Computed values

We ran binary-encounter-Bethe (BEB) theory on G0W0 levels//ωB97X-D3(BJ) on gaseous SbH2(OMe) (name: dihydrido(methoxo)antimony) (remark: not checked against measurements) and found that its electron energy at the peak of the ionization cross section is 68 eV.
When the reaction N-AlMeCl* + NH2 → N-AlCl(NH2)* + Me (ligand's substitution by a radical; following N-H* + AlMe2Cl → N-AlMeCl* + CH4; the grafted Al is bonded to one N and one NH2 of the surface) on AlN (10$\bar{1}$0) facet with one Al–NH$_2$ bond per top Al and one N–H bond per top N (in-plane supercell area of 0.93 nm²) is calculated with rev-vdW-DF2//r²SCAN+rVV10 (remark: not checked against measurements; no other adsorption site was searched), the adsorption energy before reaction (negative if bound) is -0.21 eV.
We ran HSE06-D3(BJ)//r²SCAN+rVV10 on the reaction O-H* + SiH2Cl2 → O-SiH2Cl* + HCl (first ligand exchange) on hydroxylated α-Al$_2$O$_3$(0001), with 5.1 terminal OH and 5.1 bridging OH per nm² (in-plane supercell area of 1.37 nm²) and found that its calculated gap of the thin slab with its surface states (before the step) is 6.73 eV, its highest occupied level of the slab (before the step, relative to vacuum) is -8.36 eV, its lowest unoccupied level of the slab (before the step, relative to vacuum) is -1.63 eV, its calculated gap of the thin slab with its surface states (after the step, with any gaseous product gone) is 6.76 eV, its highest occupied level of the slab (after the step, with any gaseous product gone, relative to vacuum) is -8.32 eV and its lowest unoccupied level of the slab (after the step, with any gaseous product gone, relative to vacuum) is -1.56 eV.
When O-site Cl neighboring a missing O atom in zircon-type ZrSiO$_4$ (at the energy minimum of the migration path) is calculated with DD-r²SCAN (remark: not checked against measurements), the relaxation volume (charge +1, Fermi level at the valence band top) is 5.9 Å³ and the relaxation volume (charge +1, Fermi level at the conduction band bottom) is 10.2 Å³.
When the band of the skeletal bend at C bonded to three C (mixed with the skeletal bend at CH bonded to two C and Ir; skeletal bend at CH bonded to two C and Pt; one mode per cell) at the reacting site after the step Pt(MeCp)Me3 → Pt(MeCp)Me2* + Me* on clean Ir(111) surface (in-plane cell area of 1.0 nm²) is calculated with r²SCAN+rVV10 (remark: other bonds also changed, which the equation doesn't show; the product may have lower forms), the share of the named motion in the band is 24 %.
When an Au substitutional neighboring an In substitutional in elemental silicon (charge +1, spin 1/2, about Cs symmetry, nucleus: Si with 3 Si at 2.33 to 2.35 Å and 1 In at 2.54 Å, 6.27 Å from the atom with the most spin) is calculated with hybrid DFT (HSE06), the net spin on the atom (in its Voronoi cell) is 0.049 electrons, the net s spin on the atom (in its PAW sphere) is 0.002 electrons and the net p spin on the atom (in its PAW sphere) is 0.021 electrons.
When the gas-phase formation of Sn(OOH)Cl and HCl from SnCl$_2$ and H$_2$O$_2$ by protonolysis is calculated with PW6B95-D3(BJ)//ωB97X-D3(BJ), the reaction enthalpy at 298 K is 50.9 kJ/mol.
When Si-site Cd in β-trisilicon tetranitride (space group P6$_3$/m) (charge 0, spin 1, about Cs symmetry, nucleus: Si with 4 N at 1.71 to 1.73 Å, 1.73 Å from the atom with the most spin, mean of 3 alike) is calculated with DD-PBE0 on HSE06 geometries (remark: the isotropic part lacks core polarization), the isotropic ²⁹Si hyperfine coupling a is 13.7 MHz and the axial ²⁹Si hyperfine coupling b (A∥ = a + 2b) is 0.19 MHz.
We ran PBE0-D3(BJ)/SMD//B3LYP-D4 on Hf-N scission by OH⁻ at an oxidized Hf nitride surface (aqueous, cluster model Hf(OH)$_3$-NHHf(OH)$_3$) (microsolvated by 3 additional H2O, c(etchant) = 1 mol/L, bond hydrolysis) (remark: this method missed its lab check; the metal has fewer neighbors than in many solids, so may react far more easily than its film; the metal may hold too few waters; ωB97M-V's barriers on metals are below measured ones; forms with a further bridge, which can be much lower, were left out) and found that its Gibbs energy barrier at 25 °C (largest rise from the reactants or any minimum reached first) is 52.5 kJ/mol and its log10 of the Eyring rate per bond in s⁻¹ (25 °C, 1 mol/L of etchant) is 3.6.
We ran ωB97M-V/SMD//B3LYP-D4 with 12 explicit outer waters on [Cu(C$_2$H$_8$N$_2$)(OH)(H$_2$O)]+ in water (square planar, doublet, ligand bound by 2 amine N; ligand, in any protonation state: ethylenediamine) and found that its total intrinsic atomic orbital charge on the outer waters is -0.02 e.
We ran rev-vdW-DF2 on the band of the O-H stretch of weakly hydrogen-bonded OH bonded to Si (2 modes per cell) at the reacting site before the step O-HfCl3* + H2O2 → O-HfCl2(OOH)* + HCl (earlier: HfCl4 binds at O-H and loses Cl as HCl) on SiO$_2$(101) (α-cristobalite, 4.9 single silanols/nm²) (in-plane cell area of 1.6 nm²) and found that its mean length of the stretching bonds is 0.974 Å.
We ran PBEsol ΔSCF on HSE06 geometries on a Ge atom (bonded to 2 Si at 2.40 to 2.45 Å and 1 Ge at 2.48 Å; 0.0 Å from the defect's centre; 1.0 Å into the Si0.75Ge0.25 from the interface) at a Ge dangling bond (backed by two Si and one Ge) (charge -1; 1.0 Å into the Si0.75Ge0.25 from the interface) in a stack of SiO$_2$ on fully relaxed (001) Si$_{0.75}$Ge$_{0.25}$ (remark: atoms' shifts narrowly missed their lab check; one small model of the interface; the alloy is an ordered stand-in) and found that its core-level Ge 2p binding-energy shift (relative to the same atom without the defect) is -1.13 eV, its initial-state part of the Ge 2p shift (relative to the same atom without the defect) is -1.00 eV and its final-state (screening) part of the Ge 2p shift (relative to the same atom without the defect) is -0.13 eV.
We ran DFT (r2SCAN) on B-site Mg neighboring B-site Mg in c-boron nitride (minimum-energy configuration at every charge state) (remark: not checked against measurements) and found that its relaxation volume (charge -1, Fermi level at the valence band top) is 20.4 Å³, its relaxation volume (charge -1, Fermi level at the conduction band bottom) is 19.8 Å³, its slope of the formation energy with tensile biaxial strain in the (001) plane (charge -1, Fermi level at the valence band top, minimum over orientations) is -827 meV/%, its slope of the formation energy with tensile biaxial strain in the (001) plane (charge -1, Fermi level at the valence band top, maximum over orientations) is -693 meV/%, its slope of the formation energy with tensile strain under uniaxial stress along [110] (charge -1, Fermi level at the valence band top, minimum over orientations) is -450 meV/% and its slope of the formation energy with tensile strain under uniaxial stress along [110] (charge -1, Fermi level at the valence band top, maximum over orientations) is -247 meV/%.
We ran hybrid DFT (HSE06) on O-site F neighboring Y-site Zr in cubic yttrium(III) oxide (space group Ia$\bar{3}$) (charge -1, spin 1/2, on the Y site with 6 O at a mean 2.28 Å, about C1 symmetry, nucleus: O with 4 Y at 2.23 to 2.28 Å, 4.06 Å from the atom with the most spin) and found that its isotropic ¹⁷O hyperfine coupling a is -14.2 MHz, its axial ¹⁷O hyperfine coupling b (A∥ = a + 2b) is -3.30 MHz, its quadrupole coupling eQVzz/h of ¹⁷O is -0.83 MHz, its field-gradient asymmetry η is 0.76, its net spin on the atom (in its Voronoi cell) is 0.061 electrons and its net s spin on the atom (in its PAW sphere) is 0.002 electrons.
When gaseous Zr(CH2tBu)Cl3 (name: trichloro(neopentyl)zirconium) is calculated with G0W0@ωB97X-D3(BJ)//ωB97X-D3(BJ) (remark: not checked against measurements), the binding energy of occupied level 1 (counted from the highest, with levels of like energy grouped) is 9.8 eV, the binding energy of occupied level 2 (counted from the highest, with levels of like energy grouped) is 11.7 eV, the binding energy of occupied level 3 (counted from the highest, with levels of like energy grouped) is 11.9 eV, the binding energy of occupied level 4 (counted from the highest, with levels of like energy grouped) is 12.2 eV, the binding energy of occupied level 5 (counted from the highest, with levels of like energy grouped) is 12.6 eV and the binding energy of occupied level 6 (counted from the highest, with levels of like energy grouped) is 13.2 eV.
When Si on C's site next to Ti on Si's site in 4H-SiC (space group P63mc) (4H polytype, charge +3, spin 1/2, on the quasi-cubic site of C and the quasi-cubic site of Si, about Cs symmetry, nucleus: C with 4 Si at 1.88 to 1.91 Å, 3.21 Å from the atom with the most spin, mean of 2 alike) is calculated with PBEsol on HSE06 geometries (remark: the ground state is unsure), the isotropic ¹³C hyperfine coupling a is 30.8 MHz, the axial ¹³C hyperfine coupling b (A∥ = a + 2b) is 5.24 MHz and the net spin on the atom (in its Voronoi cell) is 0.055 electrons.
We ran rev-vdW-DF2 on NO adsorbed on the Ru(0001) surface precovered with 2.0 × 10^14 CH$_2$CHCHCH$_2$/cm² (in-plane cell area 1.02 nm²) (remark: this method missed its lab check on clean surfaces) and found that its adsorption energy (negative if bound) is -3.00 eV and its change in adsorption energy from the clean surface (positive if weaker) is -0.14 eV.
We ran ωB97M-V/SMD//B3LYP-D4 on H$_3$O⁺-assisted Si–O bond scission by HF in the tin silicate cluster SiF$_3$-OSn(OH)$_3$ in water (associative route in 1 M pre-associated etchant with 3 extra explicit solvent waters) (remark: this method missed its lab check; includes the metal's uptake of water; the metal may hold too few waters; forms with a further bridge, which can be much lower, were left out) and found that its electronic energy of the third intermediate relative to the separated reactants (adduct) is -170.4 kJ/mol, its electronic energy of the fourth transition state relative to the separated reactants (Si-O breaks and H transfer) is -138.2 kJ/mol and its electronic energy of the product complex relative to the separated reactants is -150.6 kJ/mol.
We ran ωB97X-D3(BJ) on Ru(CH$_2$CHCH$_2$)$_2$ + CH$_3$OH → RuH(CH$_2$CHCH$_2$)$_2$(CH$_3$O) (gas phase, oxidative addition) and found that its Hirshfeld charge on the Ru in the product is 0.46 e.
When a Ga atom (bonded to 5 O at 1.85 to 2.32 Å) in indium gallium oxide (amorphous, 1 In per 5 Ga) (non-defective cell, melt-quench realization 5) is calculated with DFT (r2SCAN) (remark: such values missed their lab check; a learned potential made the glass), the quadrupole coupling C_Q of ⁷¹Ga is -29.3 MHz and the field-gradient asymmetry η is 0.21.
When gaseous SiMe2(NMe2)2 (name: bis(dimethylamino)dimethylsilane) is calculated with binary-encounter-Bethe (BEB) theory on Hartree-Fock orbitals with an ωB97M-V threshold (remark: this method missed its lab check), the peak total electron-impact ionization cross section is 24.3 Å².
We ran hybrid DFT (HSE06) on Ga-site Be neighboring Ga-site Sc in gallium(III) nitride (net magnetization 1 μB (q = 0), 0 μB (q = -1)) (remark: from an extrapolated curve; such values missed their lab check) and found that its relaxation energy (charge 0, from the geometry of charge -1) is 0.97 eV and its Huang Rhys factor (charge 0, from the geometry of charge -1) is 26.
When H-doped α-Ga$_2$O$_3$ (space group R-3c), 1.04% H on the O sublattice, 6.5×10²⁰ cm⁻³ (neutral dopants on a regular lattice, r2SCAN cell of the dopant-free crystal, SOC off) is calculated with LAK on r²SCAN geometries (remark: not checked against measurements), the band velocity relative to the undoped band's (corrected for the array's band folding, at the Fermi surface) is 0.90, the spectral weight kept by the unfolded band (at the Fermi surface) is 90 %, the share of the band on H (at the Fermi surface) is 0.4 % and the share of the band on the replaced atom before doping (at the Fermi surface) is 0.5 %.
When the aqueous cleavage of the Sc-O bond of Sc(OH)2(H2O)-OSi(OH)3 (a cluster model of a silicate of Sc) by F⁻ (3 further explicit waters, etchant at 1 mol/L, an alternative to the lowest path found, a path on which the metal first binds the new group) is calculated with PBE0-D3(BJ)/SMD//B3LYP-D4 (remark: this method missed its lab check; the metal has fewer neighbors than in many solids, so may react far more easily than its film; the metal may hold too few waters; ωB97M-V's barriers on metals are below measured ones; forms with a further bridge, which can be much lower, were left out), the Gibbs energy barrier at 25 °C (largest rise from the reactants or any minimum reached first) is 42.1 kJ/mol.